NaLi7O4 in P-43m, cubic by PBE+D2 (remark: doubtful) -> orientationally averaged effective hole mass (harmonic average) 1.597 mₑ
Hg2MgZn3Se6 in Cm by GGA-PBEsol -> orientationally averaged effective hole mass (harmonic average) 0.150 mₑ, total energy minus that of the P1 configuration in which 50% of pairs are unlike -0.307 meV/atom
Ba3CaBr8 in Pm-3m, cubic by DFT-LDA -> orientationally averaged effective hole mass (harmonic average) 0.893 mₑ
MgCd2ZnO4 in Pm, monoclinic, biaxially strained by +1.6% in the (100) plane by PBE+D4 -> orientationally averaged effective hole mass (harmonic average) 0.388 mₑ